[r²SCAN] Pd5AuBi4 [Immm], on the lattice of Pd5AuSn4: mean density of states in a window of roughly ±0.2 eV centred on EF = 0.419 states/eV per atom
[GGA-PBEsol] CaZnPH [R3̄m, No. 166]: stiffness matrix element C13 = 29.21 GPa, stiffness matrix element C33 = 111.1 GPa, stiffness matrix element C44 = 47.46 GPa, νH = 0.198, isotropic aggregate VP = 6.129 km s⁻¹, vt (polycrystal) = 3.760 km s⁻¹
[r2SCAN-L] CoMn [P3m1, No. 156], +2.4% equibiaxial strain in (101̄0), other strain components zero (remark: doubtful): magnetic moment = 0.84 Bohr magnetons per atom
[PET-OMat-S (machine-learned potential)] NbOF₂ [P4/mmm, No. 123]: cell volume per atom = 17.0 Å3/atom
[AM05] VMn₂Ge [P4/mmm, No. 123], -2.4% biaxial strain parallel to (100): mean density of states in a window of roughly ±0.2 eV centred on EF = 0.806 states/eV per atom, average Fermi velocity = 2.367 10⁵ m/s, spin polarization near the Fermi level = -56.36 %, maximum local spin moment = 0.574 μ_B
[B3LYP] Cs₂PtF₆ [P3̄m1, No. 164], [11̄00], [112̄0] shear strain component = +0.75%: calculated minimum vertical band gap = 5.062 eV
[r²SCAN] SnGeSi₇C₃ [Cm, No. 8]: cell volume per atom = 15.7 Å3/atom
[r²SCAN] Sc₆BC [P2/m, No. 10]: minimum first-shell coordination distance d_min of B = 2.395 Å, maximum first-shell B–neighbour separation r_max = 2.396 Å
[r²SCAN] cubic perovskite BaTiO₃: bulk modulus B0 = 181 GPa [measured: bulk modulus 200 GPa (cubic perovskite)]
[GGA-PBEsol] MgZnCo₄S₈ [F4̄3m, No. 216], -2% biaxial strain parallel to (111): E_strain = 8.768 meV per atom, ⟨σ∥⟩ (tension positive) = -4.365 GPa
[HSE06] HgS [P3m1]: calculated minimum vertical band gap = 0.369 eV [measured: HgS (red HgS, P3121): band gap 2.1 eV]
[TASK] Mg₄SnSiO₈ [P3m1, No. 156], uniaxially strained by -2% along [11̄00]: calculated band gap = 4.70 eV
[GGA-PBEsol] delta-WN [P6̄m2, No. 187]: mean density of states in a window of roughly ±0.2 eV centred on EF = 0.503 states/eV per atom, average Fermi velocity = 7.236 10⁵ m/s, Hill shear modulus = 185.9 GPa, Hill Young's modulus EH = 484.2 GPa, relative energy vs. the Pnma polymorph = 112.5 meV per atom, νH = 0.302 [measured: WN (phase not stated): Young's modulus 390 GPa (single crystal)]
[HSE06] Ti₃Au [P4/mmm, No. 123]: mean density of states in a window of roughly ±0.2 eV centred on EF = 0.582 states/eV per atom, average Fermi velocity = 2.937 10⁵ m/s
[r2SCAN+D3(BJ)] C₂₈H₂₄N₂O₄S₄ [P1̄, No. 2], at a pressure of 1.5 GPa: conduction-band effective mass = 1.75 m_e
[HSE06] Ag12Bi3Sn [P4/mmm]: mean density of states in a window of roughly ±0.4 eV centred on EF = 0.275 states/eV per atom